HSE06 predicts that a (11-20) slab of CuNiCo2 (R3m, No. 160) (slab thickness = 3.7 Å) has a density of states within about 0.2 eV of the Fermi level of 0.196 states/eV per atom, a spin polarisation near the Fermi level of 26.69 % and a largest spin moment on one atom of 2.240 μB.
SG4 gives a film, in (010) orientation, of AlZn2Au2 (ca. 14 Å thick, in the ordered crystal's own setting, outermost Au sites occupied by Pd) (remark: doubtful: the cells may differ in a second way, such as a distortion that only some of them made, so their differences needn't come from the stated change) a density of states within about 0.2 eV of the Fermi level of 0.312 states/eV per atom.
PBEsol gives a (10-10) slab of Zr3Sc2N4 (P-3m1, No. 164) (slab thickness = 8.3 Å) a density of states within about 0.2 eV of the Fermi level of 0.587 states/eV per atom.
vdW-DF2 gives Cu2Sb2Se5 (C2/m, No. 12) a density of states within about 0.2 eV of the Fermi level of 0.685 states/eV per atom, a shear modulus (Hill average) of 5.50 GPa, a Young's modulus (Hill average) of 15.31 GPa and a Poisson's ratio (Hill average) of 0.393.
r2SCAN+rVV10 gives the (001) surface of PdNi2P (Cmcm) (13.0 Å film) a density of states within about 0.2 eV of the Fermi level of 0.530 states/eV per atom.
PBEsol gives a (110) slab of Rh4CrTi5 (P4/mmm, No. 123) (slab thickness = 4.2 Å) (remark: doubtful) a density of states within about 0.2 eV of the Fermi level of 1.171 states/eV per atom.
r2SCAN+rVV10 predicts that a (110) slab of In5TiSc4 (P4/mmm, No. 123) (slab thickness = 8.8 Å) has a density of states within about 0.2 eV of the Fermi level of 0.668 states/eV per atom and a largest spin moment on one atom of 1.191 μB.
LDA gives a (100) slab of SnAu2Ba2 (Immm, No. 71) (slab thickness = 9.5 Å) (remark: doubtful) a density of states within about 0.2 eV of the Fermi level of 0.467 states/eV per atom.